## Ti10Ga3As3 in P-62m, No. 189, Nb_Ti (next to 2 As, 3 Ga and 10 Ti), 1 in 20
r2SCAN+rVV10 results
substitution energy: 0.40 eV

## Y8P3Te4Se in R-3m, Zr substituting for Y (next to 3 P and 3 Te), 1 in 16
optB88-vdW results
remark: doubtful: it includes the strain energy of another functional's geometry
substitution energy: 1.18 eV

## V4Co5Sb5 in I-4, No. 82, Mo_V, 1 in 8
DFT (r2SCAN) results
substitution energy: 1.09 eV

## Ti2Ni in Fd-3m, Ge substituting for Ni, 1 in 8
hybrid DFT (HSE06) results
substitution energy: -0.27 eV